r2SCAN meta-GGA predicts that Ti substituting for Pd in Pd2B (Pnnm) (1 in 16) has a density of states N(E) averaged over approximately E<sub>F</sub> ± 0.4 eV of 0.308 states/eV per atom.
mTASK gives Nb-site Lu (Lu<sub>Nb</sub>) in Nb<sub>3</sub>Se<sub>4</sub> (P6<sub>3</sub>/m) (substituted fraction x = 1/12) a density of states N(E) averaged over approximately E<sub>F</sub> ± 0.4 eV of 0.246 states/eV per atom.
r2SCAN+D3(BJ) gives Si-site Al (Al<sub>Si</sub>) in Sr<sub>2</sub>Ir<sub>2</sub>GaSi (P4mm) (substituted fraction x = 1/4) a density of states N(E) averaged over approximately E<sub>F</sub> ± 0.4 eV of 0.408 states/eV per atom.
GGA-PBEsol gives WSiC<sub>2</sub> (R3m) a density of states N(E) averaged over approximately E<sub>F</sub> ± 0.4 eV of 0.368 states/eV per atom.
GGA-PBEsol predicts that the neutral In vacancy (V<sub>In</sub>) (next to 4 In and 8 Ir) in Ir<sub>5</sub>In<sub>3</sub> (Cmmm) (32-atom host supercell) has a density of states N(E) averaged over approximately E<sub>F</sub> ± 0.4 eV of 0.969 states/eV per atom.
r2SCAN meta-GGA gives Ge substituting for Si in V4C2Si (Cmcm) (1 in 6) a density of states N(E) averaged over approximately E<sub>F</sub> ± 0.4 eV of 0.570 states/eV per atom.
mBEEF gives LaIrZn (P31m) a density of states N(E) averaged over approximately E<sub>F</sub> ± 0.4 eV of 0.483 states/eV per atom.
HSE06 hybrid DFT predicts that Mg<sub>3</sub>RhAg<sub>2</sub> (P-3m1) has a density of states N(E) averaged over approximately E<sub>F</sub> ± 0.4 eV of 0.265 states/eV per atom.
HSE06 hybrid DFT predicts that As-site P (P<sub>As</sub>) (next to 3 As, 2 Mo and 1 V) in VMoAs<sub>4</sub> (Cm) (substituted fraction x = 1/24) has a density of states N(E) averaged over approximately E<sub>F</sub> ± 0.4 eV of 0.309 states/eV per atom.
rVV10 predicts that Pt-site Sb (Sb<sub>Pt</sub>) (site 1 of 2) in TiPt<sub>3</sub>S<sub>8</sub> (P-3m1) (substituted fraction x = 1/12) has a density of states N(E) averaged over approximately E<sub>F</sub> ± 0.4 eV of 0.291 states/eV per atom.
vdW-DF2 gives a neutral Ta-on-Mo antisite (next to 4 Mo and 4 Ta) in TaNbMo2 (Pmmm) (32-atom cell) a density of states N(E) averaged over approximately E<sub>F</sub> ± 0.4 eV of 0.754 states/eV per atom.
r2SCAN+rVV10 gives Si-site Zn (Zn<sub>Si</sub>) in Fe<sub>2</sub>GaSi (P4/mmm) (substituted fraction x = 1/8) (remark: doubtful: the cells may be in different spin or electronic states, so their differences needn't come from the stated change) a density of states N(E) averaged over approximately E<sub>F</sub> ± 0.4 eV of 0.603 states/eV per atom, a spin polarisation in the vicinity of the Fermi level of -24.34 %, a net spin magnetisation per cell of 4.58 Bohr magnetons and a largest local spin magnetic moment μ<sub>spin</sub> of 1.169 Bohr magnetons.
r2SCAN-L predicts that Be<sub>12</sub>Au (I4/mmm) has a density of states N(E) averaged over approximately E<sub>F</sub> ± 0.4 eV of 0.238 states/eV per atom.
AM05 predicts that In-site Pb (Pb<sub>In</sub>) in MgPt<sub>2</sub>In (P4/mmm) (substituted fraction x = 1/8) has a density of states N(E) averaged over approximately E<sub>F</sub> ± 0.4 eV of 0.330 states/eV per atom.
HSE06 hybrid DFT gives Cu-site As (As<sub>Cu</sub>) in LaCuO<sub>3</sub> (R-3c) (substituted fraction x = 1/8) (remark: doubtful: the cells may differ in a second way, such as a distortion that only some of them made, so their differences needn't come from the stated change) a density of states N(E) averaged over approximately E<sub>F</sub> ± 0.4 eV of 0.061 states/eV per atom.
DFT-LDA gives a neutral S-on-Se antisite defect (S<sub>Se</sub>) (site 2 of 4) in TaPt<sub>2</sub>S<sub>2</sub>Se<sub>4</sub> (P3m1) (36-atom host supercell) a density of states N(E) averaged over approximately E<sub>F</sub> ± 0.4 eV of 0.272 states/eV per atom.
GGA-PBEsol predicts that HfTa<sub>3</sub>C<sub>2</sub>As<sub>2</sub> (P3m1) has a density of states N(E) averaged over approximately E<sub>F</sub> ± 0.4 eV of 0.263 states/eV per atom.
r2SCAN+SOC gives Zr-site Hf (Hf<sub>Zr</sub>) in ZrTaC<sub>2</sub> (R-3m) (substituted fraction x = 1/8) a density of states N(E) averaged over approximately E<sub>F</sub> ± 0.4 eV of 0.245 states/eV per atom.
HSE06 hybrid DFT predicts that the neutral Pt vacancy (V<sub>Pt</sub>) (site 1 of 2) in K<sub>3</sub>Pt<sub>2</sub>O<sub>4</sub> (Cmcm) (36-atom host supercell) (remark: doubtful: the average over energy may be far from the value at the Fermi level itself, and can even change the other way) has a density of states N(E) averaged over approximately E<sub>F</sub> ± 0.4 eV of 0.217 states/eV per atom.
r2SCAN meta-GGA gives Zr<sub>4</sub>Pt<sub>8</sub>S<sub>12</sub>AsSe<sub>11</sub> (P3m1) a density of states N(E) averaged over approximately E<sub>F</sub> ± 0.4 eV of 0.124 states/eV per atom.
r2SCAN meta-GGA gives Si-site Al (Al<sub>Si</sub>) (site 2 of 3) in Ru<sub>7</sub>Ge<sub>2</sub>Si<sub>5</sub> (P4/mmm) (Al doping level: 20%) a density of states N(E) averaged over approximately E<sub>F</sub> ± 0.4 eV of 0.189 states/eV per atom.
r2SCAN+D3(BJ) predicts that Ti-site Cu (Cu<sub>Ti</sub>) (15-fold site) in Ti<sub>5</sub>Ge<sub>3</sub> (P6<sub>3</sub>/mcm) (substituted fraction x = 1/20) has a density of states N(E) averaged over approximately E<sub>F</sub> ± 0.4 eV of 0.636 states/eV per atom.
r2SCAN+D3(BJ)-ATM gives the neutral Ag vacancy (V<sub>Ag</sub>) in CaAg<sub>2</sub>Zn<sub>2</sub> (I4/mmm) (25-atom host supercell) a density of states N(E) averaged over approximately E<sub>F</sub> ± 0.4 eV of 0.428 states/eV per atom.
GGA-PBEsol predicts that Fe4Co2PdNi (P4mm) (remark: doubtful) has a density of states N(E) averaged over approximately E<sub>F</sub> ± 0.4 eV of 0.932 states/eV per atom and a spin polarisation in the vicinity of the Fermi level of -61.25 %.
r2SCAN meta-GGA predicts that ordered LaRuGe<sub>0.5</sub>Si<sub>0.5</sub> (P4mm) has a density of states N(E) averaged over approximately E<sub>F</sub> ± 0.4 eV of 0.660 states/eV per atom, a shear modulus (VRH average) of 39.23 GPa, a modulus of elasticity (Hill average) of 99.39 GPa, an elastic stiffness c11 of 178.4 GPa, an elastic stiffness c12 of 72.62 GPa and an elastic stiffness c13 of 37.17 GPa.
DFT-LDA gives ordered PtS<sub>0.5</sub>Se<sub>1.5</sub> (Pm) a density of states N(E) averaged over approximately E<sub>F</sub> ± 0.4 eV of 0.196 states/eV per atom.
HISS predicts that the neutral Te vacancy (V<sub>Te</sub>) (3-fold site) in RhAgTe<sub>4</sub> (P2/m) (24-atom host supercell) has a density of states N(E) averaged over approximately E<sub>F</sub> ± 0.4 eV of 0.279 states/eV per atom.
r2SCAN meta-GGA gives the neutral Ta vacancy (V<sub>Ta</sub>) (next to 5 Pd and 9 Ta) in Ta<sub>3</sub>Pd<sub>2</sub> (I4/mmm) (25-atom host supercell) a density of states N(E) averaged over approximately E<sub>F</sub> ± 0.4 eV of 0.743 states/eV per atom.
HSE06 hybrid DFT gives the neutral O vacancy (V<sub>O</sub>) in GdNi<sub>2</sub>O<sub>4</sub> (I4<sub>1</sub>/a) (28-atom host supercell) (remark: doubtful: the cells may be in different spin or electronic states, so their differences needn't come from the stated change) a density of states N(E) averaged over approximately E<sub>F</sub> ± 0.4 eV of 0.002 states/eV per atom.
GGA-PBEsol predicts that ordered LaFeSi<sub>0.75</sub>Ge<sub>1.25</sub> (Cm) has a density of states N(E) averaged over approximately E<sub>F</sub> ± 0.4 eV of 0.582 states/eV per atom and a mixing enthalpy with respect to P21/m LaFeSi<sub>2</sub> and P21/m LaFeGe<sub>2</sub> of -9.922 meV atom⁻¹.
rVV10 gives NbV<sub>4</sub>In (F-43m) a density of states N(E) averaged over approximately E<sub>F</sub> ± 0.4 eV of 1.255 states/eV per atom.
HSE06 hybrid DFT gives κ-carbide Co<sub>3</sub>AlC a density of states N(E) averaged over approximately E<sub>F</sub> ± 0.4 eV of 0.317 states/eV per atom.